First-principles data

[harmonic transition-state theory on RPBE//rev-vdW-DF2] surface reaction MoN(CO)₃(ads) → MoN(CO)₂(ads) + CO(ads) on Mo/N-terminated β-Mo₂N(001) (remark: no saddle, and the path may rise further): log10 of the forward rate constant in s⁻¹ at 200 °C = 7.8, log10 of the forward rate constant in s⁻¹ at 300 °C = 8.7, log10 of the forward rate constant in s⁻¹ at 400 °C = 9.3, log10(k_rev/s⁻¹) at 300 °C, per site at unit coverages = 5.8
[harmonic transition-state theory on rev-vdW-DF2] reaction Ru(EtCp)* → Ru* + (EtCp)* on Ru(10-15) (remark: this method missed its lab check on barriers): log10 of the forward rate constant in s⁻¹ at 200 °C = 2.5, log10 of the forward rate constant in s⁻¹ at 300 °C = 4.4, log10 of the forward rate constant in s⁻¹ at 400 °C = 5.7, log10(k_rev/s⁻¹) at 300 °C, per site at unit coverages = 7.3